Simulation summary

## Cs2RbAgCl5 (Cmc21)
r2SCAN+rVV10 results
mean net atomic charge of Cs from Bader analysis: 0.86 e
mean net atomic charge of Rb from Bader analysis: 0.87 e
mean net atomic charge of Ag from Bader analysis: 0.83 e
mean net atomic charge of Cl from Bader analysis: -0.68 e